{"formula": "K₂PbI₄", "sg": "No. 12", "xc": "DFT (PBEsol)", "calculated band-gap energy [eV]": 2.45}
{"formula": "ZnCd3S4", "sg": "I-42m", "xc": "MS1", "ΔE_f [eV atom⁻¹]": -0.67}
{"formula": "Pt2MgGa", "sg": "P4/mmm", "xc": "PET-OMAD-S (machine-learned potential)", "elastic tensor component C44 [GPa]": 68.06, "Poisson's ratio from the Hill-averaged bulk and shear moduli": 0.334, "v_L (polycrystal) [km/s]": 4.071, "isotropic aggregate V_S [km/s]": 2.034, "Debye temperature from elastic constants [K]": 275.5}
{"formula": "ZrGeSb", "sg": "P4/nmm", "case": "+2% uniaxial strain along [001]", "xc": "HISS", "average DOS within approximately ±0.2 eV of the Fermi level [states/eV per atom]": 0.273, "strain energy E_s [meV atom⁻¹]": 5.326, "σ (uniaxial, tension positive) [GPa]": 4.159}
{"formula": "Al7P3AsSb3", "sg": "R3m", "xc": "DFT (r2SCAN)", "ρ [g cm⁻³]": 3.497, "average nearest-neighbor distance [Å]": 2.462, "a [Å]": 4.101, "lattice parameter c [Å]": 70.63, "average of the 4 shortest interatomic distances from the Al site [Å]": 2.518}
{"formula": "Nb3Se2Te4", "sg": "P3m1", "xc": "r2SCAN+rVV10", "average DOS within approximately ±0.2 eV of the Fermi level [states/eV per atom]": 0.997}
{"formula": "Ba₂OsBiO₆", "sg": "No. 148", "case": "3 GPa", "xc": "AM05", "remark": "not the ground state", "volume per atom [Å^3/atom]": 14.9}
{"formula": "Sc₂Co₃PtAg₂", "sg": "No. 69", "xc": "PBEsol+DMFT", "largest long-lived d-shell local moment in the paramagnetic state [Bohr magnetons]": 0.841, "largest instantaneous d-electron local moment [Bohr magnetons]": 1.573, "quasiparticle mass enhancement 1/Z": 2.520}
{"formula": "Ga₅AlP₄As₂", "sg": "No. 156", "xc": "DFT-LDA", "ΔE_f [eV atom⁻¹]": -0.26}
{"formula": "BaLiIn₃", "sg": "No. 119", "xc": "DFT (r2SCAN)", "calculated band-gap energy [eV]": 0.00}
{"formula": "YBiO₄", "sg": "No. 15", "xc": "PET-OMat-S (machine-learned potential)", "incompressibility [GPa]": 121}
{"formula": "Ta₂Co", "sg": "No. 140", "case": "-1% biaxial strain parallel to (110)", "xc": "hybrid DFT (HSE06)", "remark": "doubtful: the average over energy may be far from the value at the Fermi level itself, and can even change the other way", "average DOS within approximately ±0.2 eV of the Fermi level [states/eV per atom]": 0.627}
{"formula": "half-Heusler HfIrBi", "sg": "No. 216", "xc": "DFT-LDA", "lowest optical phonon frequency at Γ (imaginary shown as negative) [cm-1]": 141.0}
{"formula": "MgCdSTe", "sg": "No. 25", "case": "-4.5% biaxial strain parallel to (001)", "xc": "DFT-LDA", "calculated direct band gap [eV]": 0.738}
{"formula": "Cd₂Hg₂ZnSe₅", "sg": "No. 8", "case": "+1.5% biaxial strain parallel to (001)", "xc": "DFT (r2SCAN)", "volume per atom [Å^3/atom]": 28.1}
{"formula": "MgBe₂HgTe₄", "sg": "No. 111", "xc": "DFT (r2SCAN)", "direction-averaged hole mass m_h (harmonic mean) [mₑ]": 0.259, "largest normal-mode wavenumber at the simulation cell's Brillouin-zone center [cm-1]": 444.3}